Calculated properties

Q: What does HSE06 give for the (001) surface of Li2O (P42/mnm) (13.8 Å film)?
A: The mean nearest-neighbour distance is 1.845 Å, the film thickness (nucleus to nucleus) is 12.05 Å and the separation of the closest pair of atoms is 1.742 Å.

Q: What does PBEsol give for the (010) facet of VNiSi (Pnma, orthorhombic) (d_slab = 7.0 Å)?
A: The mean nearest-neighbour distance is 2.301 Å, the film thickness (nucleus to nucleus) is 5.562 Å and the separation of the closest pair of atoms is 2.196 Å.